Calculated properties

InNa₄S₈ScY₂ (C2/m), +3% (100) biaxial strain by DFT-PBEsol → theoretical electronic band gap 1.07 eV
Mo4IrRhCu2 (P4/mmm), -4.5% biaxial strain in the (001) plane by DFT (LDA) → theoretical electronic band gap 0.00 eV
C₇H₁₀O₅ (P2₁) by HSE06+D3(BJ) → theoretical electronic band gap 6.31 eV
C₄O₂S₄ (P2₁/c) by HSE06+D3 → theoretical electronic band gap 3.55 eV